Computed values

Formula  Symmetry  Case  measured  Method  Computed largest energy gap near the Fermi level [eV]  Computed occupied-unoccupied gap [eV]
ZnHg4Se2Te3  Cm  neutral Te monovacancy (site 3 of 3), simulation box of 30 atoms  -  HSE06  0.299  0.299
Pb3SnSe2Te2  P1  Bi substituting for Te (next to 4 Pb and 2 Sn), 1 in 8  -  HSE06  0.353  0.000
Ti2HfGeO8  Pm  -  -  r²SCAN+rVV10  3.343  3.343
AlGa4As5  Cm  -  Al0.2Ga0.8As (alloy, F-43m): band gap 1.76 eV (film, low temperature, -400 mV bias, photocurrent onset)  mBJ  1.754  1.754